Computed values

## NbTaScYO₈ in P2, #3
MACE-MPA-0+D3(BJ) (machine-learned potential) results
highest zone-centre vibration of the computed cell: 797.3 cm⁻¹
energy of mixing from YScTa2O8 and YScNb2O8 in the P2 structure: 0.594 meV/atom